Calculated properties

tetragonal Ti4NbAl11 in P4mm, Ta-for-Nb substitution (Ta_Nb), sublattice concentration 1/4
functional: DFT-LDA
mean density of states in a window of roughly ±0.4 eV centred on E_F: 0.443 states/eV per atom